| Compound | Space group | System | Theory | Calculated Eg [eV] |
|---|---|---|---|---|
| Pd3Au8 | C2/m, #12 | (001)-oriented surface, 9.9 Å thick film | r²SCAN | 0.0 |